Calculated properties

chalcopyrite LiInTe2 (I-42d), neutral Li-on-In antisite, 32-atom cell | DFT-LDA | theoretical largest energy gap near the Fermi level 1.317 eV | theoretical energy of the lowest unoccupied state relative to the highest occupied state 0.000 eV; vs expt.: undoped LiInTe2 (tetragonal, I-42d): band gap 1.5 eV (direct)
HfZrTi2O8 (hafnium zirconium titanium oxide) (#8), substitutional aluminum on the titanium site (Al_Ti) (site 1 of 2), 1 of 6 replaced | HSE06 hybrid DFT | theoretical largest energy gap near the Fermi level 3.330 eV | theoretical energy of the lowest unoccupied state relative to the highest occupied state 0.457 eV | total spin magnetic moment of the cell 1 μ_B | largest local magnetic moment (spin contribution) 0.282 μ_B
SiGe (#8), (10-10) biaxial strain ε = -1% (a {211} plane of the underlying cubic structure) | DFT (PBEsol) (remark: doubtful) | theoretical largest energy gap near the Fermi level 0.335 eV | theoretical energy of the lowest unoccupied state relative to the highest occupied state 0.335 eV; vs expt.: Si0.5Ge0.5 (alloy, amorphous): optical gap 1.45 eV (film, hydrogenated a-Si,Ge:H, about 50 at.% Ge, glow discharge, Tauc plot)
SiGeO4 (#30), substitutional gallium on the germanium site (Ga_Ge), 1 of 4 replaced | HSE06 hybrid DFT | theoretical largest energy gap near the Fermi level 4.217 eV | theoretical energy of the lowest unoccupied state relative to the highest occupied state 0.246 eV | total spin magnetic moment of the cell 0.998 μ_B | largest local magnetic moment (spin contribution) 0.246 μ_B
HfZr3O8 (Amm2), N substituting for O (site 1 of 6), 6.25% N | DFT (PBE) | theoretical largest energy gap near the Fermi level 2.798 eV | theoretical energy of the lowest unoccupied state relative to the highest occupied state 0.318 eV
Zn2Mn3O8 (zinc manganese oxide) (#186) | HSE06 hybrid DFT | theoretical largest energy gap near the Fermi level 2.995 eV | theoretical energy of the lowest unoccupied state relative to the highest occupied state 2.995 eV | largest local magnetic moment (spin contribution) 2.972 μ_B
Mg2CdHgTe4 (magnesium cadmium mercury telluride) (#6) | MS2 | theoretical largest energy gap near the Fermi level 0.938 eV | theoretical energy of the lowest unoccupied state relative to the highest occupied state 0.938 eV
Ga4Te3S (P3m1), neutral S-on-Te antisite (site 3 of 3), under -2% of biaxial strain in the (0001) plane, 32-atom cell | PBE+D3(BJ) | theoretical largest energy gap near the Fermi level 0.464 eV | theoretical energy of the lowest unoccupied state relative to the highest occupied state 0.464 eV